Mg4Ag2Cu (space group R-3m); AM05; mean density of states in a window of roughly ±0.4 eV centred on EF: 0.334 states/eV per atom
β-WB, P_B, 7.14% P doping; r2SCAN+SOC; mean density of states in a window of roughly ±0.4 eV centred on EF: 0.361 states/eV per atom